chalcopyrite zinc germanium arsenide was studied in DFT-PBE, where its bulk elastic modulus equals 60 GPa.
CoIrGa6 [Pmn21] was studied in MACE-MPA-0 (machine-learned potential), where its bulk elastic modulus equals 106 GPa.
Within PET-OMat-S (machine-learned potential), WMo6 [C2/m] is found to have a bulk elastic modulus of 254 GPa.
Within PET-MAD-S 1.6 (machine-learned potential), monoclinic ordered InAs0.6Sb0.4 [#8] is found to have a bulk elastic modulus of 50 GPa.